Calculated properties

reaction TiCpNCl3* → TiCpCl3* + N* on N/Ti-terminated TiN(100) by r2SCAN+rVV10//rev-vdW-DF2 (remark: the same calculation in rev-vdW-DF2 missed its lab check; no saddle was found on the path) → energy of the proposed path's top above the adsorbed reactant 2.72 eV
gas-phase dissociative electron attachment e⁻ + SiCl2(OtBu) → SiCl(OtBu) + Cl⁻ by CCSD(T)//ωB97X-D3(BJ) (remark: not checked against measurements) → thermochemical threshold energy at 0 K -0.84 eV
β-phase Si3N4(0001) at coverages of 6.0 OH nm⁻² and 6.0 NH nm⁻², reaction O-H* + AlMe3 → O-AlMe2* + CH4 (first ligand exchange), calculated in a cell of 1.50 square nanometers by RPBE//r2SCAN+rVV10 (remark: r2SCAN+rVV10 missed its lab check on barriers) → activation barrier (from the adsorbed state) 0.54 eV, transition-state energy (relative to the separated reactants) 0.44 eV, reverse barrier (from the adsorbed products) 1.82 eV
shorted metal-ferroelectric-metal structure of Pca2_1 Hf0.5Zr0.5O2(001) with Ti-terminated TiN(111) as top and bottom electrodes, 8 cation planes thick, ordered alloy, rock-salt TiN strained to fit the film, abrupt single-domain model, polarization counted from cubic fluorite, with Al in place of the metal of the electrode's first plane at its top interface, polarized away from the top interface, planes counted from the interface that the polarization points away from by r2SCAN+rVV10 (remark: not checked against measurements; the film became distorted at an interface) → mean cation Bader charge in cation plane 7 2.54 e, mean cation Bader charge in cation plane 8 1.93 e
amorphous ternary oxide containing indium and gallium in a mole ratio of 1 to 5, O atom (bonded to 1 In and 2 Ga; 3.68 Å from the defect) at an O vacancy (charge +2; the missing O was bonded to 3 Ga; nearest metals Ga at 2.1 Å, Ga at 2.3 Å, Ga at 2.7 Å, Ga at 2.7 Å and Ga at 3.8 Å) by HSE06 on r2SCAN geometries (remark: such values missed their lab check; a learned potential made the glass) → quadrupole coupling C_Q of ¹⁷O -4.60 MHz
InGaZnO4 quenched into the amorphous state at 3 K ps⁻¹, Zn atom (bonded to 5 O; 3.91 Å from the defect) at an O vacancy holding one H (charge -1; as H on metal; the missing O was bonded to 2 Ga and 2 Zn; nearest metals Ga at 1.6 Å, Zn at 1.7 Å, Zn at 2.0 Å, Ga at 2.5 Å and Zn at 3.4 Å) by LAK on r2SCAN geometries (remark: such values missed their lab check; a learned potential made the glass; it may ionize in a larger cell; metals trap two of the electrons, and in HSE06 such forms are almost never as stable as charge +1) → quadrupole coupling C_Q of ⁶⁷Zn 16.3 MHz
boundary diffusion of interstitial F along the [1-10]-axis Σ3 (111) symmetric tilt grain boundary in CsCl-type IrAl by r2SCAN meta-GGA (remark: not checked against measurements; some host atoms leave their sites in the lowest form) → segregation energy from the same defect in bulk IrAl (negative if bound) -3.79 eV
hydroxylated monoclinic HfO2(-111), with 2.3 terminal OH and 2.3 bridging OH per nm², reaction O-H* + O-SiH3* → (O)2SiH2* + H2 (later ligand exchange; following O-H* + SiH3(NiPr2) → O-SiH3* + HNiPr2; the grafted Si is bonded to two O of the surface), calculated in a cell of 1.31 square nanometers by RPBE//r2SCAN+rVV10 (remark: r2SCAN+rVV10 missed its lab check on barriers; a higher saddle may lie on the way; the saddle covers only a later part of the step; the saddle covers only part of the step) → reverse barrier (from the adsorbed products) 0.22 eV
amorphous InGaZnO_x (In/Ga/Zn molar ratio 1/3/2), In atom (bonded to 5 O; 3.84 Å from the defect) at interstitial H (charge -1; as a hydroxyl; nearest metals Zn at 2.7 Å, Ga at 2.7 Å, Ga at 2.9 Å, In at 2.9 Å and Ga at 3.2 Å) by LAK on r2SCAN geometries (remark: such values missed their lab check, which had only other elements; a learned potential made the glass; metals trap two of the electrons, and in HSE06 such forms are almost never as stable as charge +1) → quadrupole coupling C_Q of ¹¹⁵In 230 MHz
amorphous In-Ga-Zn oxide (In:Ga:Zn = 3:1:2), O atom (bonded to 1 In, 1 Ga and 1 Zn; to 1 In, 1 Ga and 2 Zn without the defect; 2.65 Å from the defect) at two interstitial H from a split H2 (charge 0; as one H on metal and a hydroxyl; the metals nearest to either H are Zn at 1.6 Å, Zn at 1.9 Å, Ga at 2.3 Å, Zn at 2.5 Å and In at 2.7 Å) by HSE06 on r2SCAN geometries (remark: such values missed their lab check; a learned potential made the glass; includes a lasting rearrangement of the glass) → quadrupole coupling C_Q of ¹⁷O 5.37 MHz
a shorted capacitor of wurtzite ZnO (0001) between Mo(110) electrodes, 8 cation planes thick, bcc Mo strained to fit the film, single domain by LDA on r2SCAN+rVV10 geometries (remark: the same calculation in HSE06 missed its lab check; an interface reacted; carriers spilled into the film in r2SCAN+rVV10, so barriers and fields reflect a pinned band edge, not the interface) → electron barrier (interface that the polarization points away from) -0.77 eV, electron barrier (interface that the polarization points toward) -0.73 eV, hole barrier (interface that the polarization points away from) 1.52 eV, hole barrier (interface that the polarization points toward) 1.48 eV
amorphous InGaZnO_x (In/Ga/Zn molar ratio 2/1/2), In atom (bonded to 5 O; to 6 O without the defect; 2.25 Å from the defect) at an O vacancy holding two H (charge +2; as one H on metal and a hydroxyl; the missing O was bonded to 3 In and 1 Zn; nearest metals Zn at 1.9 Å, In at 2.1 Å, In at 2.2 Å, Ga at 3.7 Å and In at 3.8 Å) by HSE06 on r2SCAN geometries (remark: such values missed their lab check, which had only other elements; a learned potential made the glass) → quadrupole coupling C_Q of ¹¹⁵In 205 MHz
rutile GeO2 (P42/mnm), W on Ge's site, charge +1, spin 1/2, about D2h symmetry, nucleus: Ge with 6 O at 1.87 to 1.94 Å, 3.47 Å from the atom with the most spin, mean of 4 alike by r2SCAN on HSE06 geometries → quadrupole coupling eQVzz/h of ⁷³Ge 17.3 MHz, net spin on the atom (in its Voronoi cell) 0.006 electrons
exchange reaction HfH3I(g) + AlH3(g) → HfH4(g) + AlH2I(g) by CCSD(T)//ωB97X-D3(BJ) (remark: not checked against measurements) → reaction enthalpy at 298 K 57.7 kJ/mol
rutile TiO2 (P42/mnm), Ru on Ti's site, net spin 2 μB at charge +2 and 3 μB at charge +1 by HISS (remark: depends on the cell's size) → mass-weighted displacement ΔQ between the charge states (+2/+1) 2.86 amu^½ Å, largest displacement of an atom between the charge states (+2/+1) 0.12 Å
the reaction CO2* → CO* + O* on Ir(111) precovered with 3.9 CO per nm², 1.03 nm² cell by harmonic transition-state theory on rev-vdW-DF2 (remark: this method missed its lab check on clean surfaces' barriers) → log10 of the forward rate constant in s⁻¹ (200 °C) 3.4, log10 of the forward rate constant in s⁻¹ (300 °C) 4.7, log10 of the forward rate constant in s⁻¹ (400 °C) 5.6, log10 of the backward rate constant in s⁻¹ (300 °C, per site at unit coverages) 1.6, log10 of the reaction probability per collision from the gas (300 °C, if the layer doesn't block it) -8.0